Computed values

Formula, Space group, Case, Functional, Remark, Surface energy σ [J m-2]
Ga₂Hf₂Ti, "P4/mbm, #127", "(100) surface, 10.4 Å thick film", r2SCAN+D3(BJ)-ATM, doubtful: it includes the strain energy of another functional's geometry, 2.49
NaCuC2, P4/mmm, "(110) surface, 15.8 Å film", MACE-MPA-0 (machine-learned potential), -, 0.37
MgP₂Zn₂, "P3̄m1, #164", "(112̄0) surface, 9.8 Å thick film", GGA-PBEsol, -, 0.90
GaIn₂PSb₂, "I4̄m2, #119", "(100) surface, 4.4 Å thick film", mBEEF, doubtful: it includes the strain energy of another functional's geometry, 0.40
BaN₃W, "C2/m, #12", "(010) surface, 7.7 Å thick film", r²SCAN, -, 0.74
NiSiTa, "P6̄2m, #189", "(101̄0) surface, 10.6 Å thick film", SevenNet-l3i5 (machine-learned potential), -, 2.52
AgCd₂Ce, "Fm3̄m, #225", "(110) surface, 5.0 Å thick film", HISS, doubtful: it includes the strain energy of another functional's geometry, 0.73
Al₃Zn, "P4/mmm, #123", "(110) surface, 6.0 Å thick film", HSE, doubtful: it includes the strain energy of another functional's geometry, 1.01
In₂MgP₂, "P6₃/mmc, #194", "(101̄0) surface, 13.6 Å thick film", GGA-PBEsol, -, 1.16
AlGdO₃ perovskite, -, "(100) surface, 10.6 Å thick film", GGA-PBEsol, -, 1.56
FePt₄, "I4/m, #87", "(100) surface, 12.2 Å thick film", GGA-PBEsol, -, 2.57
Al₅Ir₄Nb, "P4/mmm, #123", "(101) surface, 8.7 Å thick film", SevenNet-l3i5 (machine-learned potential), -, 2.09